DFT results

amorphous indium gallium zinc oxide with an atomic ratio of In:Ga:Zn = 1:1:2, Zn atom (bonded to 4 O; 3.77 Å from the defect) at an O vacancy (charge +2; the missing O was bonded to 1 Ga and 2 Zn; nearest metals Zn at 2.4 Å, Zn at 2.5 Å, Ga at 3.0 Å, Zn at 3.1 Å and Ga at 3.3 Å) by LAK on r2SCAN geometries (remark: such values missed their lab check; a learned potential made the glass) -> ⁶⁷Zn quadrupole coupling C_Q (eQV_zz/h) -24.1 MHz
rearrangement of Hf(NH3)I4* into Hf(NH2)(HI)I3* on the Hf/N termination of HfN(100) by RPBE//rev-vdW-DF2 (remark: this method puts whole depositions too far uphill) -> reaction energy for separately adsorbed reactants and products 1.26 eV
gallium monophosphide, vacancy-H pair (V_Ga–H_i), charge -1, spin 1/2, about Cs symmetry, nucleus: Ga with 4 P at 2.34 to 2.39 Å, 5.83 Å from the atom with the most spin, mean of 2 alike by DD-PBE0 on HSE06 geometries (remark: the isotropic part lacks core polarization) -> A_iso(⁶⁹Ga) 30.5 MHz, dipolar hyperfine coupling T(⁶⁹Ga) (A∥ = A_iso + 2T) 4.70 MHz
GaAs (F-43m) with 6.25% of the Ga atoms replaced by Hg (1.4×10²¹ cm⁻³), neutral dopants on a regular lattice, r2SCAN cell of the dopant-free crystal, SOC off by TASK on r2SCAN geometries (remark: the same calculation in HSE06 missed its lab check; the mass is rough, as the band is strongly mixed) -> optical m* for p-type carriers 0.442 m_e, bare plasma energy 2.07 eV
tantalum disilicide in P6222, #180, substrate-free layer, 1.09 nm thick, parallel to the (0001) plane, 5-atomic-layer-thick film by RPBE on rescaled r2SCAN geometries (remark: not checked against measurements) -> excess energy with respect to bulk at 0 K 0.370 eV/atom, effective surface energy γ_eff at 0 K (excess energy per nominal area) 2.20 J/m²
gas-phase proton-transfer reaction Ga(C2H5)3 + PH3 → Ga(C2H5)2(PH2) + C2H6 by transition-state theory with Eckart tunneling on r2SCAN-D4//ωB97X-D3(BJ) (remark: the same calculation in ωB97M-V missed its lab check on rates) -> log10 k at 100 °C (high-pressure limit, k in cm³ molecule⁻¹ s⁻¹) -23.9, log10 k at 200 °C (high-pressure limit, k in cm³ molecule⁻¹ s⁻¹) -21.8, log10 k at 300 °C (high-pressure limit, k in cm³ molecule⁻¹ s⁻¹) -20.3, log10 k at 400 °C (high-pressure limit, k in cm³ molecule⁻¹ s⁻¹) -19.3
Si3Ge (P-4m2) doped with bismuth to 3.8×10²⁰ cm⁻³ (3.12% of the germanium sites), atomically ordered alloy, neutral dopants on a regular lattice, r2SCAN cell of the dopant-free crystal, SOC off by TASK on r2SCAN geometries (remark: the same calculation in HSE06 missed its lab check) -> calculated doping-induced band gap change between the host-like band edges -0.150 eV
Si(100)-(2×1), with one F on each dimer atom, etch step ClF(g) → Cl (on the site's own Si) + F (on a further Si and a further Si), with the surface's Si-Si parted (the first reaction of ClF near the Si-Si dimer bond of (*Si)2(*SiF)SiF), 1.18 nm² cell by HSE06-D3(BJ)//r2SCAN+rVV10 (remark: not checked against measurements) -> E_rxn (product minus isolated reactants) -3.61 eV